Computed values

PBEsol predicts that Mn randomly substituted for Mo in Mo (Im-3m) (defect-to-lattice-site ratio 3.0:100, initial spin moments aligned parallel) has a root-mean-square displacement of the atoms from their lattice sites of 0.02 Å and a largest principal strain against the perfect crystal at equal volume (in any cell, uncertain by up to 2 points) of 0.2 %. LAK on r2SCAN geometries gives an O atom (bonded to 1 In and 3 Zn at 1.91 to 2.25 Å) in amorphous indium gallium zinc oxide with an atomic ratio of In:Ga:Zn = 1:1:4 (pristine, quenched model 5) (remark: such values missed their lab check; a learned potential made the glass) a quadrupole coupling C_Q of ¹⁷O of 3.39 MHz.